Simulation summary

At the r2SCAN+rVV10 level, a surface Ta atom (bonded to H and 10 Ta, and to C and O of the adsorbate; 0.1 Å above the adsorbate-free surface's top heavy atom) beside reacted AlMe2(OiPr) (split into C5H12AlO (on Ta) and H (on Ta)) on adsorbate-free Ta(110) (adsorbed at an areal density of 0.81/nm²) (remark: other products may be lower) shows an internuclear distance of the tantalum-hydrogen bond of 2.26 Å, a length of the shortest tantalum–tantalum bond of 2.84 Å, a maximum bond distance r_max(Ta–Ta) of 3.42 Å, a substrate–adsorbate bond distance d(Ta–C) of 2.41 Å and a substrate–adsorbate bond distance d(Ta–O) of 2.44 Å.